DFT results

When InGaSb$_2$ (I$\bar{4}$2d) is calculated with DFT (PBEsol) (remark: without LO-TO splitting), the maximum zone-center phonon frequency (no LO-TO splitting) is 211 cm⁻¹.

When Pd4Cu5 (Immm) is calculated with PET-MAD-S 1.6 (machine-learned potential) (remark: without LO-TO splitting), the maximum zone-center phonon frequency (no LO-TO splitting) is 236 cm⁻¹.

We ran MACE-MPA-0 (machine-learned potential) on IrNi2Sb6 (P-31m) (remark: without LO-TO splitting) and found that its maximum zone-center phonon frequency (no LO-TO splitting) is 227 cm⁻¹.

We ran SevenNet-0 (machine-learned potential) on InGeO$_3$ (P$\bar{3}$1m) (remark: without LO-TO splitting) and found that its maximum zone-center phonon frequency (no LO-TO splitting) is 714 cm⁻¹.

We ran MACE-MPA-0 (machine-learned potential) on SrPtGa$_3$ (Cmcm) (remark: without LO-TO splitting) and found that its maximum zone-center phonon frequency (no LO-TO splitting) is 178 cm⁻¹.

When ZrSnS$_4$ (Imma) is calculated with DFT (PBEsol) (remark: without LO-TO splitting), the maximum zone-center phonon frequency (no LO-TO splitting) is 327 cm⁻¹.

We ran DFT (PBEsol) on CuSbTe (Pnma) (remark: without LO-TO splitting) and found that its maximum zone-center phonon frequency (no LO-TO splitting) is 201 cm⁻¹.

When Rb2NiBr4Cl2 (I4/mmm) is calculated with MACE-MPA-0 (machine-learned potential) (remark: without LO-TO splitting), the maximum zone-center phonon frequency (no LO-TO splitting) is 323 cm⁻¹.